{"formula": "ScRhPd2", "sg": "P4/mmm", "xc": "hybrid DFT (HSE06)", "elastic constant C13 [GPa]": 137.4, "elastic constant C33 [GPa]": 234.9, "elastic constant C44 [GPa]": 92.13, "Poisson's ratio (Hill average)": 0.319, "longitudinal speed of sound in a polycrystal [km/s]": 5.180, "transverse speed of sound in a polycrystal [km/s]": 2.669}
{"formula": "rhombohedral Lu3InS6", "sg": "R3, No. 146", "xc": "DFT (PBEsol)", "elastic constant C13 [GPa]": 59.75, "elastic constant C33 [GPa]": 109.6, "elastic constant C44 [GPa]": 30.14, "Poisson's ratio (Hill average)": 0.346, "longitudinal speed of sound in a polycrystal [km/s]": 4.394, "transverse speed of sound in a polycrystal [km/s]": 2.132}
{"formula": "tetragonal MgInAlTe4", "sg": "I-4, No. 82", "xc": "HISS+SOC", "elastic constant C13 [GPa]": 23.61, "elastic constant C33 [GPa]": 41.72, "elastic constant C44 [GPa]": 22.82, "Poisson's ratio (Hill average)": 0.267, "longitudinal speed of sound in a polycrystal [km/s]": 3.179, "transverse speed of sound in a polycrystal [km/s]": 1.792}
{"formula": "PtPd2In", "sg": "P4/mmm", "xc": "DFT (r2SCAN)", "elastic constant C13 [GPa]": 161.2, "elastic constant C33 [GPa]": 220.1, "elastic constant C44 [GPa]": 80.79, "Poisson's ratio (Hill average)": 0.366, "longitudinal speed of sound in a polycrystal [km/s]": 4.322, "transverse speed of sound in a polycrystal [km/s]": 1.988}
{"formula": "tetragonal Zn2SnTe4", "sg": "I-4, No. 82", "xc": "hybrid DFT (HSE06)", "elastic constant C13 [GPa]": 19.81, "elastic constant C33 [GPa]": 44.65, "elastic constant C44 [GPa]": 23.09, "Poisson's ratio (Hill average)": 0.239, "longitudinal speed of sound in a polycrystal [km/s]": 3.113, "transverse speed of sound in a polycrystal [km/s]": 1.822}
{"formula": "RhPd2Sn", "sg": "P4/mmm", "xc": "DFT (PBEsol)", "elastic constant C13 [GPa]": 158.9, "elastic constant C33 [GPa]": 260.6, "elastic constant C44 [GPa]": 80.86, "Poisson's ratio (Hill average)": 0.349, "longitudinal speed of sound in a polycrystal [km/s]": 4.921, "transverse speed of sound in a polycrystal [km/s]": 2.370}
{"formula": "TaTiZnGa", "sg": "I-4m2", "xc": "DFT (PBEsol)", "elastic constant C13 [GPa]": 126.7, "elastic constant C33 [GPa]": 196.2, "elastic constant C44 [GPa]": 125.7, "Drude plasma energy (mean over directions) [eV]": 4.672, "Drude plasma energy (in the basal plane) [eV]": 5.226, "Drude plasma energy (along c) [eV]": 3.296}
{"formula": "tetragonal ScRhPtSn", "sg": "I-4m2, No. 119", "xc": "DFT (PBEsol)", "elastic constant C13 [GPa]": 147.8, "elastic constant C33 [GPa]": 250.7, "elastic constant C44 [GPa]": 71.43, "Drude plasma energy (mean over directions) [eV]": 2.648, "Drude plasma energy (in the basal plane) [eV]": 2.022, "Drude plasma energy (along c) [eV]": 3.587}
{"formula": "rhombohedral BeCd2ZnS4", "sg": "R3m, No. 160", "xc": "DFT (PBEsol)", "elastic constant C13 [GPa]": 49.09, "elastic constant C33 [GPa]": 145.9, "elastic constant C44 [GPa]": 20.20, "Poisson's ratio (Hill average)": 0.345, "longitudinal speed of sound in a polycrystal [km/s]": 4.834, "transverse speed of sound in a polycrystal [km/s]": 2.349}
{"formula": "rhombohedral VMoC2", "sg": "R3m, No. 160", "xc": "HSE12s", "elastic constant C13 [GPa]": 231.8, "elastic constant C33 [GPa]": 754.2, "elastic constant C44 [GPa]": 231.7, "Poisson's ratio (Hill average)": 0.237, "longitudinal speed of sound in a polycrystal [km/s]": 9.593, "transverse speed of sound in a polycrystal [km/s]": 5.629}
{"formula": "tetragonal Nb2MoPd", "sg": "P4/mmm, No. 123", "xc": "HISS", "elastic constant C13 [GPa]": 158.9, "elastic constant C33 [GPa]": 293.8, "elastic constant C44 [GPa]": 63.59, "Poisson's ratio (Hill average)": 0.368, "longitudinal speed of sound in a polycrystal [km/s]": 5.566, "transverse speed of sound in a polycrystal [km/s]": 2.542}
{"formula": "LiIrS2", "sg": "P-3m1", "xc": "DFT (PBEsol)", "elastic constant C13 [GPa]": 38.78, "elastic constant C33 [GPa]": 89.05, "elastic constant C44 [GPa]": 31.67, "Poisson's ratio (Hill average)": 0.261, "longitudinal speed of sound in a polycrystal [km/s]": 4.481, "transverse speed of sound in a polycrystal [km/s]": 2.548}
{"formula": "trigonal TlGeSbI6", "sg": "P312, No. 149", "xc": "DFT (PBEsol)", "elastic constant C13 [GPa]": 11.59, "elastic constant C33 [GPa]": 15.04, "elastic constant C44 [GPa]": 6.95, "Poisson's ratio (Hill average)": 0.347, "longitudinal speed of sound in a polycrystal [km/s]": 2.058, "transverse speed of sound in a polycrystal [km/s]": 0.997}
{"formula": "tetragonal SrHfPd2", "sg": "P4/mmm, No. 123", "xc": "HISS", "elastic constant C13 [GPa]": 43.84, "elastic constant C33 [GPa]": 130.1, "elastic constant C44 [GPa]": 20.57, "Poisson's ratio (Hill average)": 0.319, "longitudinal speed of sound in a polycrystal [km/s]": 3.673, "transverse speed of sound in a polycrystal [km/s]": 1.892}
{"formula": "rhombohedral CaSrF2", "sg": "R-3m, No. 166", "xc": "DFT (LDA)", "elastic constant C13 [GPa]": 34.97, "elastic constant C33 [GPa]": 97.36, "elastic constant C44 [GPa]": 20.44, "Poisson's ratio (Hill average)": 0.316, "longitudinal speed of sound in a polycrystal [km/s]": 5.024, "transverse speed of sound in a polycrystal [km/s]": 2.608}
{"formula": "tetragonal Ga4PAs2Sb", "sg": "P-4m2, No. 115", "xc": "DFT (LDA)", "elastic constant C13 [GPa]": 54.25, "elastic constant C33 [GPa]": 112.5, "elastic constant C44 [GPa]": 52.73, "Poisson's ratio (Hill average)": 0.260, "Vickers hardness (empirical estimate) [GPa]": 6.409, "longitudinal speed of sound in a polycrystal [km/s]": 4.987}
{"formula": "Fr2CsH3", "sg": "I4/mmm", "xc": "LDA+SOC", "elastic constant C13 [GPa]": 1.02, "elastic constant C33 [GPa]": 33.86, "elastic constant C44 [GPa]": 4.86, "Poisson's ratio (Hill average)": 0.223, "longitudinal speed of sound in a polycrystal [km/s]": 2.032, "transverse speed of sound in a polycrystal [km/s]": 1.213}
{"formula": "tetragonal Ti2ZnAl", "sg": "P4/mmm, No. 123", "xc": "hybrid DFT (HSE06)", "elastic constant C13 [GPa]": 91.91, "elastic constant C33 [GPa]": 158.1, "elastic constant C44 [GPa]": 108.7, "Poisson's ratio (Hill average)": 0.276, "longitudinal speed of sound in a polycrystal [km/s]": 6.327, "transverse speed of sound in a polycrystal [km/s]": 3.517}
{"formula": "tetragonal Fe8B3C", "sg": "P422, No. 89", "xc": "DFT (PBEsol)", "elastic constant C13 [GPa]": 147.8, "elastic constant C33 [GPa]": 402.7, "elastic constant C44 [GPa]": 144.2, "largest spin moment on one atom [μB]": 1.723, "Poisson's ratio (Hill average)": 0.260, "longitudinal speed of sound in a polycrystal [km/s]": 7.510}
{"formula": "hexagonal LiBeAs", "sg": "P6_3mc, No. 186", "xc": "DFT (PBEsol)", "elastic constant C13 [GPa]": 25.18, "elastic constant C33 [GPa]": 147.5, "elastic constant C44 [GPa]": 64.97, "Poisson's ratio (Hill average)": 0.166, "longitudinal speed of sound in a polycrystal [km/s]": 6.453, "transverse speed of sound in a polycrystal [km/s]": 4.084}
{"formula": "Cs4BeP2", "sg": "R-3m", "xc": "hybrid DFT (HSE06)", "elastic constant C13 [GPa]": 6.07, "elastic constant C33 [GPa]": 34.29, "elastic constant C44 [GPa]": 4.92, "Poisson's ratio (Hill average)": 0.301, "longitudinal speed of sound in a polycrystal [km/s]": 2.595, "transverse speed of sound in a polycrystal [km/s]": 1.383}
{"formula": "tetragonal Au2AgZn", "sg": "P4/mmm, No. 123", "xc": "DFT (PBEsol)", "elastic constant C13 [GPa]": 140.8, "elastic constant C33 [GPa]": 152.7, "elastic constant C44 [GPa]": 59.97, "Drude plasma energy (mean over directions) [eV]": 8.552, "Drude plasma energy (in the basal plane) [eV]": 8.837, "Drude plasma energy (along c) [eV]": 7.949}
{"formula": "hexagonal YGaCO", "sg": "P6_3mc, No. 186", "xc": "DFT (PBEsol)", "elastic constant C13 [GPa]": 98.81, "elastic constant C33 [GPa]": 254.0, "elastic constant C44 [GPa]": 87.97, "Poisson's ratio (Hill average)": 0.249, "longitudinal speed of sound in a polycrystal [km/s]": 7.003, "transverse speed of sound in a polycrystal [km/s]": 4.048}
{"formula": "tetragonal CdGa3", "sg": "P4/mmm, No. 123", "xc": "DFT (PBEsol)", "elastic constant C13 [GPa]": 57.37, "elastic constant C33 [GPa]": 63.78, "elastic constant C44 [GPa]": 10.00, "Poisson's ratio (Hill average)": 0.444, "longitudinal speed of sound in a polycrystal [km/s]": 3.117, "transverse speed of sound in a polycrystal [km/s]": 0.991}
{"formula": "tetragonal MoRu2Ni", "sg": "P4/mmm, No. 123", "xc": "hybrid DFT (HSE06)", "elastic constant C13 [GPa]": 253.6, "elastic constant C33 [GPa]": 449.0, "elastic constant C44 [GPa]": 205.1, "Poisson's ratio (Hill average)": 0.275, "longitudinal speed of sound in a polycrystal [km/s]": 6.841, "transverse speed of sound in a polycrystal [km/s]": 3.810}
{"formula": "hexagonal La2LuScO6", "sg": "P-6m2, No. 187", "xc": "DFT (PBEsol)", "elastic constant C13 [GPa]": 51.93, "elastic constant C33 [GPa]": 337.5, "elastic constant C44 [GPa]": 27.40, "Poisson's ratio (Hill average)": 0.348, "longitudinal speed of sound in a polycrystal [km/s]": 5.609, "transverse speed of sound in a polycrystal [km/s]": 2.708}
{"formula": "tetragonal Mg6CdO7", "sg": "I4/mmm, No. 139", "xc": "DFT (PBEsol)", "elastic constant C13 [GPa]": 95.87, "elastic constant C33 [GPa]": 261.2, "elastic constant C44 [GPa]": 108.4, "Poisson's ratio (Hill average)": 0.236, "longitudinal speed of sound in a polycrystal [km/s]": 8.120, "transverse speed of sound in a polycrystal [km/s]": 4.774}
{"formula": "tetragonal HfRu2In", "sg": "P4/mmm, No. 123", "xc": "DFT (PBEsol)", "elastic constant C13 [GPa]": 155.6, "elastic constant C33 [GPa]": 308.6, "elastic constant C44 [GPa]": 101.5, "Drude plasma energy (mean over directions) [eV]": 4.644, "Drude plasma energy (in the basal plane) [eV]": 4.207, "Drude plasma energy (along c) [eV]": 5.414}
{"formula": "tetragonal MgGa2SnN4", "sg": "I-42m, No. 121", "xc": "DFT (PBEsol)", "elastic constant C13 [GPa]": 127.6, "elastic constant C33 [GPa]": 223.1, "elastic constant C44 [GPa]": 114.3, "Poisson's ratio (Hill average)": 0.286, "longitudinal speed of sound in a polycrystal [km/s]": 6.819, "transverse speed of sound in a polycrystal [km/s]": 3.730}
{"formula": "hexagonal AuAg", "sg": "P-6m2, No. 187", "xc": "DFT (r2SCAN)", "elastic constant C13 [GPa]": 95.30, "elastic constant C33 [GPa]": 190.8, "elastic constant C44 [GPa]": 26.74, "Poisson's ratio (Hill average)": 0.396, "longitudinal speed of sound in a polycrystal [km/s]": 3.371, "transverse speed of sound in a polycrystal [km/s]": 1.399}
{"formula": "tetragonal CoIn2", "sg": "P4/mmm, No. 123", "xc": "BEEF-vdW", "elastic constant C13 [GPa]": 48.53, "elastic constant C33 [GPa]": 182.3, "elastic constant C44 [GPa]": 32.17, "Poisson's ratio (Hill average)": 0.276, "longitudinal speed of sound in a polycrystal [km/s]": 4.182, "transverse speed of sound in a polycrystal [km/s]": 2.326}
{"formula": "tetragonal Ba2MgS2Cl2", "sg": "I4/mmm, No. 139", "xc": "DFT (PBEsol)", "elastic constant C13 [GPa]": 24.53, "elastic constant C33 [GPa]": 75.65, "elastic constant C44 [GPa]": 10.80, "Poisson's ratio (Hill average)": 0.304, "longitudinal speed of sound in a polycrystal [km/s]": 4.201, "transverse speed of sound in a polycrystal [km/s]": 2.231}